Computed values

Compound; System; Theory; Remark; Result
Al substituting for Ir at the metastable form of the coincidence interface of IrAl(110) with O-terminated α-quartz SiO2(0001); substituting on the most open Ir site, one antisite atom per 1.27 nm², matched at 10:6 surface cells, rotated by 0°, SiO2 strained by 1.4% and -0.6%; r2SCAN; "not checked against measurements; an idealized interface, with no sites tried inside the SiO2; the partner has distorted; the clean interface may be only metastable; the host has moments that may be an artifact"; energy change on moving the solute from a substitutional site in bulk IrAl to the segregation site -5.22 eV
S_Al at the Σ3 (112)[11̄0] STGB in CsCl-type IrAl; one solute per 0.88 nm² of boundary area; RPBE; not checked against measurements; energy of the solute at its most stable segregation site minus that on a substitutional site in bulk IrAl -1.40 eV
Cl substituting for Ir at the coincidence interface of IrAl(110) with Ta-terminated WC-type TaN(0001); solute coverage 1 atom per 1.14 nm², 9:16 coincidence cell, 5.9° rotation, TaN strained -0.4% and -4.2%; r2SCAN; "not checked against measurements; an idealized interface, with no sites tried inside the TaN"; energy of the solute at its most stable segregation site minus that on a substitutional site in bulk IrAl -1.85 eV